DFT results

Formula & Space group & System & Method & Atomic volume [Å³/atom] \\
\hline
Ti5Ru intermetallic & P4/mmm, #123 & - & DFT (PBEsol) & 16 \\
SrTaP2O8 & C2/m & +1% biaxial strain in the (001) plane & HSE06 hybrid DFT & 14 \\
Zr2TiNb6 & Fmmm & at 9 GPa & HSEsol & 17 \\
CdSn2Se2Te & P3m1, #156 & - & r2SCAN-L & 28 \\
barium lead tin telluride BaPb2SnTe4 & P4/mmm, #123 & - & HSE06 hybrid DFT & 36 \\
L12 Ni3Si & - & +2% axial strain in the [110] direction & r2SCAN meta-GGA & 10 \\
Rb2PoI6 & I4/m, #87 & - & vdW-DF & 50 \\
CaAuLi intermetallic & Cm, #8 & - & HSE06 hybrid DFT & 22 \\
zincblende MgSe & - & -2.25% (110) biaxial strain & PET-MAD-S 1.6 (machine-learned potential) & 26 \\
calcium cadmium fluoride CaCdF4 & P4/mmm, #123 & - & HISS+SOC & 13 \\
Hf5C2Ge2Sn & R3m & - & optB88-vdW & 21 \\
cesium copper fluoride Cs3CuF6 & P-1, #2 & under 2 GPa & HSE06 hybrid DFT & 20 \\